DFT results

Formula; Symmetry; Case; Method; Remark; Result
CoPtNi2(100); I-4m2; 5.4 Å thick; HSE; doubtful: the run may have ended in a false, metastable or unconverged electronic or spin state; work function 4.4 eV
RuCu8; I4/mmm; -; MACE-MPA-0 (machine-learned potential); -; bulk modulus 145 GPa